compound  space group  functional  result
Ba3AgBi2O9  P-3m1, #164  r2SCAN  Bi–O nearest-neighbor distance 2.10 Å; Ag–O nearest-neighbor distance 2.15 Å; Ba–O nearest-neighbor distance 2.95 Å
Cu2CoF8  P-1  r²SCAN+U+rVV10  elastic stiffness C44 29.8 GPa; elastic stiffness C55 55.6 GPa; elastic stiffness C66 30.2 GPa; elastic stiffness C14 28.5 GPa; elastic stiffness C15 19.4 GPa; elastic stiffness C16 29.8 GPa
Ca4Ni4Si3  Cmcm, #63  r2SCAN  resistivity–mean free path product along the worst axis 187 ×10⁻¹⁶ Ω m²
Li2Cd3(SeO3)4  P-1, #2  r2SCAN  energy above the hull (EAH) 1 meV/atom; E_coh 3.69 eV atom⁻¹; volumetric mass density 4.60 g/cm³
Ag6GaAl  R-3  r2SCAN  ΔE_f 0.04 eV atom⁻¹
FrCa2Ta3O10  P4/mmm, #123  r2SCAN  avg. Bader charge (Fr) 0.91 e; avg. Bader charge (Ca) 1.65 e; avg. Bader charge (Ta) 2.99 e; avg. Bader charge (O) -1.32 e
Li8Fe4O11  P1, #1  r²SCAN+U  ΔE_f -1.89 eV atom⁻¹
VCo3In2  P4/mmm, #123  r2SCAN  ε_1 at 633 nm 7.5; dielectric loss factor ε″ at 633 nm wavelength 23
NbMn4Al  F-43m, #216  r2SCAN  plasma frequency 2.51 eV; Fermi-surface rms average of v_F 1.95 ×10⁵ m/s; ρ·λ 16.4 ×10⁻¹⁶ Ω m²
bismuth oxyselenide  I4/mmm, #139  r²SCAN shifted to the HSE06 gap  calculated offset of the absorption onset above the band gap 1.05 eV; direct-transition absorption onset at α = 10 × 10⁴ cm⁻¹ 2.38 eV; direct absorption coefficient at 589 nm 0.00 per μm; ideal solar cell efficiency η (thickness L = 0.5 μm, direct absorption) 8.1 %
AuCu3-type PuPd3  Pm-3m, #221  r2SCAN  avg. Bader charge (Pu) 1.40 e; avg. Bader charge (Pd) -0.47 e
copper selenophosphate  P-43m, #215  r2SCAN  Cu-3d N(E_F) per eV per Cu atom 0.25; P-3p N(E_F) per eV per P atom 0.041; Se-4p N(E_F) per eV per Se atom 0.27